| compound | space group | functional | mean distance between the rhodium site and the 12 closest atoms [Å] |
|---|---|---|---|
| Rh3AgNi | Cm | PBEsol | 2.674 |